DFT results

1. amorphous SiO2 with 4.1 OH/nm², band of the antisymmetric Si-O stretch of O bonded to two Si (one mode per cell) at the reacting site before the step O-H* + O-SiMe2(NMe2)* → (O)2SiMe2* + HNMe2 (earlier: SiMe2(NMe2)2 binds at O-H and loses NMe2 as HNMe2), computational cell 1.5 nm² in area: rev-vdW-DF2 (remark: one small patch, and a learned potential made the glass) ⟨d⟩ of the stretching bonds 1.652 Å